DFT-r2SCAN run on tetragonal lanthanum niobate (LaNbO4) (space group I41/amd, #141) finished: min. optical phonon freq. at Γ (imag. as negative) = 79.20 1/cm, directionally averaged lattice thermal conductivity κL at 300 K = 5.814 W m-1 K-1, in-plane (⊥ c) lattice thermal conductivity at 300 K = 5.206 W m-1 K-1, κL along the c axis at 300 K = 7.032 W m-1 K-1, isotropic average of the lattice thermal conductivity tensor at 300 K in the absence of isotopic disorder = 5.817 W m-1 K-1
PET-OMat-S (machine-learned potential) run on hexagonal Al2Co (space group P-62m, #189) finished: min. optical phonon freq. at Γ (imag. as negative) = 127.0 1/cm